Simulation summary

Formula	Space group	Method	Remark	ΔH_f [eV/atom]	observed
HfZrN	P3m1	DFT (PBEsol)	-	-1.33	-
NbRuNiAl	No. 216	PET-OMat-S (machine-learned potential)	-	-0.42	-
LiLa2TaO6	P21/c	r2SCAN meta-GGA	-	-3.40	-
MgPtSn	No. 216	PBEsol+SOC	-	-0.65	-
SnGeS4	No. 82	r2SCAN meta-GGA	-	-0.43	-
TaNbAsN	No. 25	PET-OMAD-S (machine-learned potential)	-	-0.69	-
La4AsPCl4	No. 12	r²SCAN+D3(BJ)	-	-2.33	-
MgPdCuSi	No. 216	HSE06 hybrid DFT	doubtful: it includes the strain energy of another functional's geometry	-0.43	-
Mg2Cd2BeTe5	No. 160	PET-OMAD-S (machine-learned potential)	-	-0.50	-
Ta4GeSiN2	No. 187	WC	doubtful: it includes the strain energy of another functional's geometry	-0.66	-
MoIr5	No. 65	DFT (PBEsol)	-	-0.21	-
γ′-TiNi3	-	DFT (PBEsol)	-	-0.50	TiNi3 (P63/mmc): formation enthalpy = -140.3 kJ/mol, or -0.3635 eV/atom
Au2SnS2Se	Cmc21	r2SCAN meta-GGA	-	-0.24	-
Cd3ZnSe3Te	Cm	DFT (PBEsol)	-	-0.52	-
HfTa3P4	No. 221	DFT-LDA	-	-0.69	-
WNbCN	No. 51	PET-OMat-S (machine-learned potential)	-	-0.34	-